Crystal & Symmetry & Method & m*$_{DOS}$ (electrons) [m_0] & Effective density of states in the conduction band at room temperature [cm^-3] & Energy distance to the next-lowest conduction band with the same spin orientation [eV] & E$_{CBM}$(opposite spin) − E$_{CBM}$ [eV] & Hole effective mass [m_0] & Effective hole mass for density of states calculations [m_0] \\
\hline
Eu2Sn2O7 & Fd-3m & r2SCAN meta-GGA & 3.5 & 1.6e+20 & 0.05 & 2.90 & 17 & 17 \\